First-principles data

Formula  Space group  System  Method  Remark  Result
amorphous SiO2 with 4.1×10¹⁴ OH/cm²  -  reaction O-[C3H9Si]* + Mo(NMe2)4 → O-Mo(NMe2)3* + [C3H9Si]NMe2 (Mo(NMe2)4 = tetrakis(dimethylamido)molybdenum) at a full inhibitor layer of (dimethylamino)trimethylsilane (bound by SiMe3(NMe2) + H* → SiC3H9* + C2H7N; 2.8 per nm²), less one molecule per cell,, 1.45 nm² supercell, gas pressure 10 Pa  transition-state theory on HSE06-D3(BJ)//r2SCAN+rVV10  not checked against measurements; from a constrained structure, not a true saddle; one patch of a glass that a learned potential made; the slab has a lower form; with estimated vibrations  log10 of the rate constant from the adsorbed state in s⁻¹ at 250 °C -15.6
SiBrI3(a) → SiBrI2(a) + I(a) on the Si-terminated (112) face of the tetragonal polymorph of WSi2  -  -  harmonic transition-state theory on optB88-vdW//rev-vdW-DF2  the same calculation in rev-vdW-DF2 missed its lab check on barriers; an adsorbate has partly split  log₁₀ of the forward rate constant k_f (s⁻¹) at 200 °C 11.3; log₁₀ of the forward rate constant k_f (s⁻¹) at 300 °C 11.4; log₁₀ of the forward rate constant k_f (s⁻¹) at 400 °C 11.5
free-standing porous graphene (ten atoms of two edge-sharing hexagons removed, all 8 rim atoms singly H-terminated) with one HCl molecule on it  -  at the bottom of the physisorption potential well  r2SCAN+rVV10  -  shortest Cl(molecule)–H(sheet) distance 2.96 angstrom; Cl-H bond length in the molecule 1.288 Å; maximum displacement of the membrane atoms 0.60 angstrom; net magnetic moment 0.00 μB
gaseous Al2(C7H10F6NO2)2(Me)4 (C7H10F6NO2 has SMILES COCCNCC([O-])(C(F)(F)F)C(F)(F)F)  -  from the crystal with space group P21/c, 2 formula units per primitive cell, hypothetical packing copied from the In analogue  rev-vdW-DF2  -  dipole moment magnitude 2.56 D; lowest ω_harm 16 cm^-1; mean r(Al–O) 2.001 angstrom; mean r(Al–C) 1.985 angstrom; mean r(Al–N) 2.206 angstrom
CH2(ads) on RuAl(100) with Al termination  -  -  rev-vdW-DF2  this method missed its lab check  formation energy with CH4(g) and H2(g) as reference states 1.08 eV
the aqueous cleavage of the Si-O bond of Si(OSiH3)2(SiH3)-OSiH3 (a cluster model of silicon's native oxide) by water  -  3 further explicit waters, in pure water, associative path  ωB97M-V/C-PCM//B3LYP-D4  this method missed its lab check  G(reactant complex) − G(separated reactants) at 25 °C 37.4 kJ mol⁻¹; free energy of TS1 with respect to the isolated reactants at 25 °C (Si–O formation with 2 H transfers) 107.4 kJ mol⁻¹; free energy ΔG of the reaction intermediate referenced to infinitely separated reactants (adduct, 25 °C) 93.2 kJ mol⁻¹; free energy of the product complex with respect to the isolated reactants at 25 °C 36.9 kJ mol⁻¹
elementary step BHOC(CH3)(CHC(CH3)(O))(ads) → acac(ads) + BH(ads) on the Mo(111) surface  -  acac: acetylacetonate  RPBE//rev-vdW-DF2  not checked against measurements  reaction energy at infinite separation of the adsorbed species -0.29 eV
amorphous 3:1:1 indium-gallium-zinc oxide  -  O atom (bonded to 3 In; to 4 In without the defect; 2.91 Å from the defect) at interstitial H (charge -1; as H on metal; nearest metals In at 2.0 Å, In at 2.0 Å, In at 2.8 Å, In at 2.9 Å and In at 3.0 Å)  LAK on r2SCAN geometries  such values missed their lab check; a learned potential made the glass; usually not the lowest form at this charge; includes a lasting rearrangement of the glass  ¹⁷O quadrupole coupling C_Q (eQV_zz/h) 5.77 MHz
CHNH2(a) → CNH2(a) + H(a) on the Si-terminated (112) face of the tetragonal polymorph of MoSi2  -  -  harmonic transition-state theory on r2SCAN+rVV10//rev-vdW-DF2  the same calculation in rev-vdW-DF2 missed its lab check on barriers  log10 of the reverse reaction rate per site in s⁻¹ at unit coverages and 300 °C 2.4
SiH4(a) + F(a) → SiH3(a) + HF(a) on C54 TiSi2(111) (Si-terminated)  -  -  RPBE//rev-vdW-DF2  not checked against measurements; a pose with a barely broken bond is lower  reaction energy at infinite separation of the adsorbed species 0.87 eV
trisilylamine adsorbed on hydroxylated monoclinic ZrO2(-111), with 4.5 bridging OH per nm²  -  molecular adsorption, coverage 0.75 nm⁻²  rev-vdW-DF2//r2SCAN+rVV10  not checked against measurements  adsorption energy E_ads (negative = exothermic) -1.05 eV
dimethylaluminum chloride on clean NiO(100)  -  molecular adsorption, coverage 0.73 nm⁻²  rev-vdW-DF2//r2SCAN+rVV10  not checked against measurements; no Hubbard U  energy of adsorption from one-half of an isolated [(CH3)2AlCl]2 molecule -1.57 eV
otherwise clean Si(111)-2×2 with adatoms  -  reaction H* + H* → H2(g) (recombinative desorption) at an adatom and the nearest rest atom (Ge-H and Ge-H), 1.54 nm² cell  HSE06-D3(BJ)//r2SCAN+rVV10  r2SCAN+rVV10 missed its lab check on barriers; its electronic state is in doubt  activation barrier 1.78 eV; reverse activation energy from the adsorbed products 0.62 eV
a 3-atom Au cluster on bare GaAs(110)  -  lowest form found, unreacted with the surface  r2SCAN+rVV10  this method missed its lab check  binding energy per atom relative to isolated adatoms (positive = bound) 0.58 eV; adatom detachment energy (one atom, final state an isolated adatom) 0.78 eV; excess energy per atom relative to the bulk metal 0.77 eV; energy released per atom on forming the adsorbed cluster from free gas-phase atoms (positive if exothermic) 3.05 eV
an O vacancy with 2 N in place of 2 O beside it near the interface of amorphous SiO2 on amorphous InGaZnO4 (model 2)  -  1.2 Å into the amorphous InGaZnO4 from interface 1  HSE06 hybrid DFT  one site in one model; includes a wider rearrangement of the stack; this method missed its lab check  +1/0 trap level above the valence band edge of amorphous InGaZnO4 1.29 eV
a single Al adatom on Al(111) under 1.5% of biaxial tension  -  -  DFT (PBEsol)  the same calculation in r2SCAN+rVV10 missed its lab check on metal adatoms  ΔE_ads from the free atom (negative = exothermic) -3.027 eV
TiN(001)/a-HfO2/TiN(001) stack with 5.2 extra O atoms per nm²  -  Hf atom (bonded to 6 O at 1.98 to 2.21 Å; 2.1 Å from the defect's centre; 5.4 Å into the amorphous HfO2 from the electrode's outer plane) at an O vacancy (4.2 Å into the amorphous HfO2 from the electrode's outer plane) in a stack  LAK ΔSCF on r2SCAN geometries  atoms' shifts narrowly missed their lab check; one small model of the interface; the stack has a lower, rebuilt form; includes a wider rearrangement of the stack; the frozen core made Hf's shifts 21% too large in test molecules  Hf 4f binding energy shift with respect to the same atom without the defect 0.29 eV
C2/m β-Ga2O3 with 8.33% Sn-for-Ga substitution (3.2×10²¹ dopants per cm³)  -  neutral impurity under periodic boundary conditions, site surrounded by 6 O, site-symmetry group m (C_s), cell held at the undoped r2SCAN lattice, without spin-orbit coupling  r2SCAN meta-GGA  not checked against measurements  rms electron–defect scattering matrix element of the dopant multiplied by supercell volume Ω, for q = 0.87 Å⁻¹ at 1.74 eV from the conduction band edge 59 eV Å³
polar Pca2₁ phase of ZrO2 with 6.25 cat.% Ga and compensating vacancies on 1.56% of O sites  -  single-domain (111) epitaxial film at +2% in-plane biaxial strain, single Zr30Ga2O63 SQS, 1 ∥ long axis, 3 ∥ polarization defined relative to the fluorite phase  r2SCAN meta-GGA  not checked against measurements; the polar phase is strongly distorted  piezoelectric modulus e33 -1.70 C/m2; piezoelectric modulus e31 -3.20 C/m2; piezoelectric modulus e32 -3.06 C/m2; piezoelectric modulus e15 -0.40 C/m2; piezoelectric modulus e24 0.98 C/m2
N dangling bond bonded to two Si, close to the interface of Si3N4 on polar Al0.25Ga0.75N faces  -  5.5 Å into the amorphous Si3N4 from interface 1, the metal face, (0001), of Al0.25Ga0.75N against Si3N4, total charge 0, reaction: N• + H2 → N-H + H  HISS  one path at one site in one model; an end point may not be fully relaxed; not checked against measurements  E_IS − E(DB⁰) − E(H2, gas) 1.08 eV; reaction energy ΔE_r with non-interacting reactants and non-interacting products -0.37 eV
exchange reaction TaI5(g) + BH3(g) → TaHI4(g) + BH2I(g)  -  -  PW6B95-D3(BJ)//ωB97X-D3(BJ)  not checked against measurements  H(products) − H(reactants) at 298 K 30.1 kJ mol⁻¹
cation-deficient wurtzite AlN with 4.17% of cation sites vacant to compensate Hf on 12.5% of cation sites  -  cell and ions relaxed to zero stress, single Al40Hf6N48 SQS cell  r2SCAN+rVV10  -  ECN of Al 4.0; d_mean(Al), bond length 1.895 angstrom; ECN of Hf 4.1; d_mean(Hf), bond length 2.053 angstrom; ECN of N 3.7; d_mean(N), bond length 1.907 angstrom
H2SO4-promoted Si–O hydrolysis in water of Si(CH3)3-OSiH3 (a cluster model of low-k organosilicate glass)  -  3 more explicit waters, c(etchant) = 1 mol/L, etchant preassembled, direct reaction with no adduct, alternative to the lowest route found  LC-ωPBE-D3(BJ)/SMD//B3LYP-D4  this method missed its lab check  ΔG‡ at 25 °C (maximum rise in G from the reactants or any prior minimum) 94.7 kJ mol⁻¹
paratellurite (O2Te)  -  substitutional Cr on the Te site (CrTe)  r2SCAN meta-GGA  -  d_NN(Cr–O) at q = -1 1.81 angstrom; magnitude of the Cr displacement from its lattice site for defect charge -1 0.26 angstrom; d_NN(Cr–O) at q = -2 1.96 angstrom; magnitude of the Cr displacement from its lattice site for defect charge -2 0.42 angstrom
Pt  Fm-3m  one hydrogen atom captured by a single vacancy, hydrogen with 3 Pt in its first coordination shell  PBEsol on rescaled r2SCAN geometries  run without spin, though r2SCAN would give the crystal moments  interstitial H–vacancy binding energy without zero-point correction (positive = attractive) 0.62 eV; E_b(H–vacancy) for interstitial H (positive = bound, incl. r²SCAN ZPE) 0.60 eV
reaction in which OH⁻, accompanied by N(CH3)4⁺, splits the Si–N bond of the silicon nitride model fragment Si(NH2)3-N(SiH3)2 in an aqueous medium  -  3 additional explicit water molecules, 1 M preassociated etchant, associative pathway  B3LYP-D4/C-PCM  this method missed its lab check; ωB97M-V's Si-N barriers are far below those from measured etch rates  increase in Gibbs energy at 25 °C across the pair of points setting the barrier in ωB97M-V 72.7 kJ mol⁻¹
Ge(SiH3)4 → Ge(SiH3)3 + SiH3 (gas phase)  -  -  B2GP-PLYP-D3(BJ)//ωB97X-D3(BJ)  not checked against measurements  bond dissociation energy at 0 K 3.00 eV
low-density amorphous InGaZnO4 (4.75 g/cm³)  -  In atom (bonded to 4 O; to 5 O without the defect; 2.43 Å from the defect) at an O vacancy (charge +2; the missing O was bonded to 1 In and 1 Ga; nearest metals In at 2.4 Å, Ga at 2.5 Å, In at 3.0 Å, Ga at 3.3 Å and Zn at 3.3 Å)  r2SCAN meta-GGA  not checked against measurements; a learned potential made the glass; includes a lasting rearrangement of the glass; without the cell's charged background, about 0.2 eV higher per unit of positive charge; with the core hole its sign may differ  initial-state ΔBE(In 1s) vs. the In mean in the defect-free film 1.19 eV; initial-state chemical shift of the In 1s XPS binding energy from the same atom's defect-free value 1.02 eV
bare α-Al2O3(0001)  -  F atom (bonded to C; one of 4 alike) of intact adsorbed hexafluoroacetylacetone (enol), coverage 0.73 per nm²  r2SCAN on r2SCAN+rVV10 geometries  at best metastable, as a reacted form is lower; a bond of the surface opens  initial-state Bader charge of F (no core hole) -0.65 e; Q_Bader of F (final state, incl. core-hole charge) 0.07 e; Bader electrons gained by the adsorbate upon core-hole creation (overestimates the charge transfer) 0.14; initial-state ΔBE(F 1s) range across like atoms (max − min) 0.10 eV
Co native oxide surface model: wurtzite CoO(0001), 5.7 OH/nm², all bridging  -  (cyclopentadienyl)trimethoxohafnium adsorbed, A = 1.40 nm² per cell  transition-state theory on rev-vdW-DF2//r2SCAN+rVV10  not checked against measurements; includes a rearrangement of the surface; this method nearly closes the oxide's gap  Arrhenius activation energy of molecular desorption at 250 °C 1.78 eV; log10 of the first-order rate constant for molecular desorption in s⁻¹ at 150 °C 2.3; log10 of the first-order rate constant for molecular desorption in s⁻¹ at 250 °C 6.4; log10 of the first-order rate constant for molecular desorption in s⁻¹ at 350 °C 9.2; log10 of the first-order rate constant for molecular desorption in s⁻¹ at 450 °C 11.1
CHf2Pb MAX phase  -  -  TASK  not checked against measurements  ballistic conductance per unit area across the (0001) plane 0.252 ×10¹⁵ S/m²; ballistic conductance per unit area across the (10-10) plane 0.678 ×10¹⁵ S/m²; ballistic conductance per unit area across the (11-20) plane 0.684 ×10¹⁵ S/m²; ballistic conductance per unit area across the (10-11) plane 0.670 ×10¹⁵ S/m²; ⟨G/A⟩ in the ballistic limit, averaged over all plane normals 0.573 ×10¹⁵ S/m²
(010)-oriented β-Ga2O3 with a hydroxylated surface, 5.8 terminal and 5.8 bridge-bonded OH per nm²  -  reaction O-H* + O-GaMe2* → (O)2GaMe* + CH4 (later ligand exchange; following O-H* + GaMe3 → O-GaMe2* + CH4; the grafted Ga is bonded to one O and one OH of the surface), A = 1.37 nm² per surface cell  transition-state theory on HSE06-D3(BJ)//r2SCAN+rVV10  r2SCAN+rVV10 missed its lab check on barriers  log₁₀ of the first-order rate constant for barrier crossing at 100 °C, in s⁻¹ 3.9; log₁₀ of the first-order rate constant for barrier crossing at 200 °C, in s⁻¹ 6.0; log₁₀ of the first-order rate constant for barrier crossing at 300 °C, in s⁻¹ 7.3; log₁₀ of the first-order rate constant for barrier crossing at 400 °C, in s⁻¹ 8.3